Calculated properties

intermediate in the aqueous cleavage of the Si-C bond of Si(CH3)3-CH3 (a cluster model of a low-k organosilicate) by HF, 3 further explicit waters, etchant at 1 mol/L, direct path with no adduct; at this point: with the bond whole
functional: ωB97M-V/SMD//B3LYP-D4
Si-C Wiberg bond order (bond to the leaving group): 0.17
intrinsic atomic orbital charge on the central Si: 1.56 e
intrinsic atomic orbital charge on the leaving C: -0.67 e

[1-100](11-22) symmetric tilt GB (tilt axis, then GB plane) in hcp Os
functional: PBEsol + Landauer transport
remark: the same calculation in r2SCAN missed its lab check
specific resistance: 0.534 fΩ m²
mean electron reflection probability: 42.6 %
Landauer conductance per area: 0.7978 ×10¹⁵ S/m²